Computed values

Formula, Space group, Functional, Result
MgPuN2, "C2/m, monoclinic", HSE06, theoretical least direct gap 1.96 eV
BaGa2SnSe6, "C2/c, monoclinic", r²SCAN+rVV10, electron density of states mass 0.31 m_e; effective density of conduction states at 300 K 4.4e+18 per cm³; distance to the next conduction band 0.98 eV; hole mass 1.1 m_e; hole density of states mass 1.4 m_e; effective density of valence states at 300 K 4e+19 per cm³
Cu4InSn, "F-43m, cubic", r²SCAN, bulk modulus 113 GPa
NiGe, "C2/m, monoclinic", r²SCAN, unscreened plasma energy of free electrons 4.74 eV; least unscreened plasma energy over polarisations 3.35 eV; lowest plasmon 19.04 eV; plasmonic quality −ε1/ε2 at 633 nm 0.08; sunlight absorbed by an opaque piece 42 %; daylight through a 10 nm film 27 %
AgReF6, "R-3, rhombohedral", r²SCAN, hole mass (in the ab plane) 3.9 m_e; hole mass (along c) 3.2 m_e
Ba2Rh4Sn3Sb, P-4m2, r²SCAN, volume 23.3 Å³ per atom
Ni4Pd4Pt, "I4/mmm, tetragonal", r²SCAN, log moment slope with log volume 0.52; hydrostatic bulk modulus 197 GPa
Rb6SnBr8, "R-3, rhombohedral", r²SCAN+rVV10, formation energy -1.75 eV per atom
Ca3GeO4Cl2, "Pnma, orthorhombic", r²SCAN shifted to the HSE06 gap, onset of direct absorption at 1 per μm 6.19 eV; theoretical onset above band gap 0.28 eV; onset of direct absorption at 10 per μm 6.83 eV; direct absorption at 589 nm 0.00 per μm; efficiency of an ideal solar cell 0.5 μm thick by direct absorption 0.0 %
Cs4Th2(P2S6)3, "P-1, triclinic", r²SCAN+rVV10, elastic constant (C11) 33.3 GPa; elastic constant (C12) 13.9 GPa; elastic constant (C13) 12.1 GPa; elastic constant (C22) 46.3 GPa; elastic constant (C23) 10.2 GPa; elastic constant (C33) 32.3 GPa
La2Pd3Zn4Al, "P-4m2, tetragonal", r²SCAN, field gradient Vzz (La) 2.82 ×10²¹ V/m²; field gradient's asymmetry (La) 0.06; quadrupole coupling size (La) 14.0 MHz; highest NQR line (La) 3.01 MHz; field gradient Vzz (Al) -1.51 ×10²¹ V/m²; field gradient's asymmetry (Al) 0.00
C10H10BrClN2OS, "P-1, triclinic", r²SCAN+rVV10, nearest neighbours (C–Cl) 1.81 Å; nearest neighbours (C–Br) 1.90 Å